When the Langmuir–Hinshelwood step H2* + F* → HF* + H* on the (111) surface of Rh precovered with 11.9 F per nm² (A = 1.01 nm²) is calculated with rev-vdW-DF2, the H-H distance in the transition state (breaking bond) is 0.93 Å, the H-F distance in the transition state (forming bond) is 1.41 Å, the magnitude of the transition state's imaginary frequency (rigid slab) is 719 cm-1, the net Bader charge on the adsorbate in the transition state is -0.27 e and the zero-point correction to the forward barrier is -0.04 eV.